Computed values

When gaseous 1,4-C6H4F2⁺ (doublet, cation of: 1,4-difluorobenzene) is calculated with ωB97X-D3(BJ), the Hirshfeld charge per F atom is 0.04 e, the Hirshfeld charge on each C atom that bears no H is 0.19 e, the Hirshfeld group charge of each CH is 0.13 e, the spin population (Hirshfeld) of each fluorine atom is 0.10, the Hirshfeld spin population on each C atom that bears no H is 0.27 and the Hirshfeld spin population ρ_s of each CH group is 0.07.

When gaseous Si2F6 (name: hexafluorodisilane) is calculated with ωB97X-D3(BJ), the Hirshfeld charge per F atom is -0.17 e and the Hirshfeld charge per Si atom is 0.52 e.

When gaseous c-C3F6 (name: hexafluorocyclopropane) is calculated with ωB97X-D3(BJ), the Hirshfeld charge per F atom is -0.05 e and the Hirshfeld charge per C atom is 0.10 e.

When gaseous 2-C4F6⁺ (doublet, cation of: hexafluoro-2-butyne) is calculated with ωB97X-D3(BJ), the Hirshfeld charge per F atom is 0.00 e, the least positive Hirshfeld charge at a single C center is 0.20 e, the maximum Hirshfeld partial charge among the C atoms is 0.29 e, the lowest Hirshfeld spin population on a single F atom is 0.00, the maximum Hirshfeld N_α − N_β on one F atom is 0.03 and the lowest Hirshfeld spin population on a single C atom is 0.01.

We ran ωB97X-D3(BJ) on gaseous C6F12O (name: perfluoro(2-methyl-3-pentanone)) and found that its Hirshfeld charge per F atom is -0.07 e, its least positive Hirshfeld charge at a single C center is 0.04 e, its maximum Hirshfeld partial charge among the C atoms is 0.23 e and its Hirshfeld partial charge on oxygen is -0.17 e.

We ran ωB97X-D3(BJ) on gaseous C2F5CN⁺ (doublet, much stretched, cation of: pentafluoropropionitrile) (remark: DFT may falsely share the charge between the ion's pieces) and found that its Hirshfeld charge per F atom is 0.06 e, its least positive Hirshfeld charge at a single C center is 0.09 e, its maximum Hirshfeld partial charge among the C atoms is 0.36 e, its Hirshfeld partial charge on nitrogen is -0.02 e, its lowest Hirshfeld spin population on a single F atom is 0.07 and its maximum Hirshfeld N_α − N_β on one F atom is 0.09.

We ran ωB97X-D3(BJ) on gaseous C3F8 (name: octafluoropropane) and found that its Hirshfeld charge per F atom is -0.06 e, its least positive Hirshfeld charge at a single C center is 0.09 e and its maximum Hirshfeld partial charge among the C atoms is 0.20 e.

We ran ωB97X-D3(BJ) on gaseous CF2=C=CF2⁻ (doublet, anion of: tetrafluoroallene) and found that its Hirshfeld charge per F atom is -0.15 e, its least positive Hirshfeld charge at a single C center is -0.42 e, its maximum Hirshfeld partial charge among the C atoms is 0.01 e, its spin population (Hirshfeld) of each fluorine atom is 0.06, its lowest Hirshfeld spin population on a single C atom is -0.04 and its maximum Hirshfeld N_α − N_β on one C atom is 0.40.

We ran ωB97X-D3(BJ) on gaseous C6F14 (name: perfluorohexane) and found that its Hirshfeld charge per F atom is -0.07 e, its least positive Hirshfeld charge at a single C center is 0.13 e and its maximum Hirshfeld partial charge among the C atoms is 0.22 e.